Y5AgSe8 (I-4)
functional: MS2
volume: 23.2 Å³ per atom

orthorhombic ordered Hf₂.₅Zr₀.₅GaO (Amm2)
functional: LDA
density of states within about 0.2 eV of the Fermi level: 0.531 states/eV per atom

tetragonal Nb₃Ni₄ (I4/mmm), +0.75% (110) biaxial strain
functional: CHGNet 0.3.0 (machine-learned potential)
energy relative to the unstrained cell: 1.141 meV/atom
mean in-plane stress, positive in tension: 1.719 GPa

tetragonal WNb₅Al₂ (P4̄m2)
functional: r2SCAN+D3(BJ)
density of states within about 0.2 eV of the Fermi level: 1.180 states/eV per atom

rhombohedral TiMoN₂ (R3̄m)
functional: HSE06
computed band gap: 0.00 eV

rhombohedral Ba₄HfSn₂RuO₁₂ (R3̄m)
functional: PBEsol+DMFT
largest lasting moment of a d shell in the paramagnet: 1.700 μB
largest instantaneous moment of a d shell: 2.051 μB

TaWS₂Se₂, isolated sheet
functional: MS2
remark: doubtful
work function: 5.85 eV

rhombohedral InGa₄N₂As₃ (R3m)
functional: revTPSS
computed band gap: 0.00 eV